Calculated properties

Within one-shot HSE06 on r2SCAN+rVV10 orbitals and geometries, a free-standing (111)-cut slab of CaF₂-type CeO₂ (Fm-3m) containing 6 cation planes (dopants in the second cation layer: 2 Gd for Ce and 1 O vacancy in a bare 1×2 cell of 102 Å²) (remark: not checked against measurements) is found to have a solution energy (taking up bixbyite Gd2O3 and giving off fluorite CeO2) of 0.043 eV per Gd.

a free-standing (-111) film of 6 cation layers cut from monoclinic (P21/c) HfO2 (with 2 H2O taken up on each face, doped with 2 Gd for Hf and 1 O vacancy per 44 Å² cell, dopants in the middle layers) was studied in LDA on r2SCAN+rVV10 geometries (remark: not checked against measurements), where its solution energy E_sol referenced to C-type Gd₂O₃ and monoclinic HfO₂ equals 0.691 eV per Gd.